PdAl in P213, jump of one host Pd atom into a neighboring Pd vacancy, 3 Å jump with fractional vector 0.2, -0.3, 0.5 by PBEsol + a wind-force scattering model (remark: the same calculation in r2SCAN missed its lab check; its sign is often wrong in transition metals) => electromigration wind-force coefficient K, Z*$_{wind}$ × ρ, with j parallel to the jump vector (negative = force in the direction of electron flow) -267 μΩ cm
Al3 Y1 in P6$_3$/mmc, jump of one matrix aluminum atom into an adjacent vacant aluminum site, 2.78 Å jump with fractional vector 0.14, -0.14, 0.5 by RPBE + a wind-force scattering model (remark: the same calculation in r2SCAN missed its lab check; its sign is often wrong in transition metals) => electromigration wind-force coefficient K, Z*$_{wind}$ × ρ, with j parallel to the jump vector (negative = force in the direction of electron flow) -199 μΩ cm
Al2 Cu1 in I4/mcm, jump of one matrix copper atom into an adjacent vacant copper site, 2.4 Å jump with fractional vector 0, 0, -0.5 by PBEsol + a wind-force scattering model (remark: the same calculation in r2SCAN missed its lab check) => electromigration wind-force coefficient K, Z*$_{wind}$ × ρ, with j parallel to the jump vector (negative = force in the direction of electron flow) -155 μΩ cm
Nb in Im$\bar{3}$m, exchange of a solute Co atom with a neighboring Nb vacancy, 2.86 Å jump with fractional vector 0.5, 0.5, 0.5 by PBEsol + a wind-force scattering model (remark: the same calculation in r2SCAN missed its lab check; its sign is often wrong in transition metals) => electromigration wind-force coefficient K, Z*$_{wind}$ × ρ, with j parallel to the jump vector (negative = force in the direction of electron flow) 67 μΩ cm
Ir1 Si1 in Pnma, jump of one matrix silicon atom into an adjacent vacant silicon site, 3.62 Å jump with fractional vector -0.5, 0, 0.37 by r2SCAN + a wind-force scattering model (remark: this method missed its lab check; the crystal distorts easily, so it may depend on the cell; may depend on the cell's size; its sign is often wrong in transition metals) => electromigration wind-force coefficient K, Z*$_{wind}$ × ρ, with j parallel to the jump vector (negative = force in the direction of electron flow) 191 μΩ cm, K (= Z$_{wind}$·ρ, j ∥ a, negative along the electron flow) 26 μΩ cm, wind effective valence multiplied by resistivity, K, for current flow parallel to c (negative sign for a wind force along the electron flow) 424 μΩ cm
Rh2Si in Pnma, jump of one host Rh atom into a neighboring Rh vacancy, 2.8 Å jump with fractional vector -0.18, -0.5, -0.23, from the 4c Rh site whose nearest neighbor is Si at 2.47 Å to the 4c Rh site whose nearest neighbor is Si at 2.39 Å by PBEsol + a wind-force scattering model (remark: the same calculation in r2SCAN missed its lab check; its sign is often wrong in transition metals) => electromigration wind-force coefficient K, Z*$_{wind}$ × ρ, with j parallel to the jump vector (negative = force in the direction of electron flow) -59 μΩ cm
Hf2 Si1 in I4/mcm, jump of one matrix hafnium atom into an adjacent vacant hafnium site, 3.3 Å jump with fractional vector -0.31, 0, -0.5 by PBEsol + a wind-force scattering model (remark: the same calculation in r2SCAN missed its lab check; its sign is often wrong in transition metals) => electromigration wind-force coefficient K, Z*$_{wind}$ × ρ, with j parallel to the jump vector (negative = force in the direction of electron flow) -55 μΩ cm
Cu in Fm-3m, jump of one solute Hf atom into a neighboring Cu vacancy, 2.53 Å jump with fractional vector 0, 0.5, 0.5 by RPBE + a wind-force scattering model (remark: the same calculation in r2SCAN missed its lab check; may depend on the cell's size) => electromigration wind-force coefficient K, Z*$_{wind}$ × ρ, with j parallel to the jump vector (negative = force in the direction of electron flow) -209 μΩ cm
W in Im-3m, jump of one solute Zr atom into a neighboring W vacancy, 2.74 Å jump with fractional vector 0.5, 0.5, 0.5 by PBEsol + a wind-force scattering model (remark: the same calculation in r2SCAN missed its lab check; its sign is often wrong in transition metals) => electromigration wind-force coefficient K, Z*$_{wind}$ × ρ, with j parallel to the jump vector (negative = force in the direction of electron flow) 58 μΩ cm
Si3 Ti5 in P6$_3$/mcm, jump of one matrix titanium atom into an adjacent vacant titanium site, 3.22 Å jump with fractional vector -0.25, 0.25, 0, from the 6g Ti site to an equivalent one by RPBE + a wind-force scattering model (remark: the same calculation in r2SCAN missed its lab check; may be far off, as the crystal has few carriers; rough, as the atom's moment jumps along the path; not relaxed in its magnetic state; its sign is often wrong in transition metals) => electromigration wind-force coefficient K, Z*$_{wind}$ × ρ, with j parallel to the jump vector (negative = force in the direction of electron flow) 610 μΩ cm
Ru in P6$_3$/mmc, jump of one matrix ruthenium atom into an adjacent vacant ruthenium site, 2.64 Å jump with fractional vector 0.33, 0.67, 0.5 by RPBE + a wind-force scattering model (remark: the same calculation in r2SCAN missed its lab check; its sign is often wrong in transition metals) => electromigration wind-force coefficient K, Z*$_{wind}$ × ρ, with j parallel to the jump vector (negative = force in the direction of electron flow) 158 μΩ cm
Ni2Si in Pnma, jump of one host Si atom into a neighboring Si vacancy, 3.2 Å jump with fractional vector 0.42, -0.5, -0.23 by PBEsol + a wind-force scattering model (remark: the same calculation in r2SCAN missed its lab check; its sign is often wrong in transition metals) => electromigration wind-force coefficient K, Z*$_{wind}$ × ρ, with j parallel to the jump vector (negative = force in the direction of electron flow) 49 μΩ cm
NiSi in Pnma, jump of one host Si atom into a neighboring Si vacancy, 3.16 Å jump with fractional vector -0.5, 0, 0.33 by r2SCAN + a wind-force scattering model (remark: this method missed its lab check; its sign is often wrong in transition metals) => electromigration wind-force coefficient K, Z*$_{wind}$ × ρ, with j parallel to the jump vector (negative = force in the direction of electron flow) -36 μΩ cm, K (= Z$_{wind}$·ρ, j ∥ a, negative along the electron flow) -32 μΩ cm, wind effective valence multiplied by resistivity, K, for current flow parallel to c (negative sign for a wind force along the electron flow) -43 μΩ cm
Al2 Pt1 in Fm$\bar{3}$m, jump of one matrix platinum atom into an adjacent vacant platinum site, 4.18 Å jump with fractional vector 0, 0.5, 0.5 by LAK + a wind-force scattering model (remark: the same calculation in r2SCAN missed its lab check; its sign is often wrong in transition metals; the jump passes through an intermediate minimum) => electromigration wind-force coefficient K, Z*$_{wind}$ × ρ, with j parallel to the jump vector (negative = force in the direction of electron flow) -338 μΩ cm
Au in Fm$\bar{3}$m, exchange of a solute Pd atom with a neighboring Au vacancy, 2.92 Å jump with fractional vector 0, 0.5, 0.5 by r2SCAN + a wind-force scattering model (remark: this method missed its lab check) => electromigration wind-force coefficient K, Z*$_{wind}$ × ρ, with j parallel to the jump vector (negative = force in the direction of electron flow) -62 μΩ cm
Ag in Fm$\bar{3}$m, exchange of a solute Si atom with a neighboring Ag vacancy, 2.9 Å jump with fractional vector 0, 0.5, 0.5 by LAK + a wind-force scattering model (remark: the same calculation in r2SCAN missed its lab check) => electromigration wind-force coefficient K, Z*$_{wind}$ × ρ, with j parallel to the jump vector (negative = force in the direction of electron flow) -683 μΩ cm